{"compound": "Y2Pt6P", "space_group": "R-3m", "method": "r2SCAN+SOC", "remark": "doubtful: it includes the strain energy of another functional's geometry", "formation energy from the elements [eV atom⁻¹]": -1.07}
{"compound": "Co3Ag", "space_group": "Pmmn", "method": "WC", "remark": "doubtful: it includes the strain energy of another functional's geometry", "formation energy from the elements [eV atom⁻¹]": 0.35}
{"compound": "V2MoAu", "space_group": "P4/nmm", "method": "PBEsol", "formation energy from the elements [eV atom⁻¹]": -0.09}
{"compound": "Sr2Ti2AsSbOF2", "space_group": "I4mm", "method": "PBEsol", "formation energy from the elements [eV atom⁻¹]": -2.36}
{"compound": "ordered Cr3Sn0.25Si0.75", "space_group": "Fm-3", "method": "MACE-MPA-0 (machine-learned potential)", "formation energy from the elements [eV atom⁻¹]": -0.15}
{"compound": "La3Fe2N3P2", "space_group": "I4/mmm", "method": "LDA", "remark": "doubtful: it includes the strain energy of another functional's geometry", "formation energy from the elements [eV atom⁻¹]": -1.43}
{"compound": "Mn2Fe3Al3", "space_group": "Immm", "method": "PBEsol", "formation energy from the elements [eV atom⁻¹]": -0.30}
{"compound": "ScPbIO6", "space_group": "P312", "method": "r2SCAN", "remark": "doubtful", "formation energy from the elements [eV atom⁻¹]": -1.66}